DFT results

Calculations on an In atom (bonded to 6 O at 2.06 to 2.35 Å) in a-InGaZnO₄ (cooling rate 270 K/ps) (undefected host, quenched structure no. 2) with HSE06 on r²SCAN geometries (remark: such values missed their lab check, which had only other elements; a learned potential made the glass) yield an indium-115 quadrupolar coupling C_Q of -254 MHz.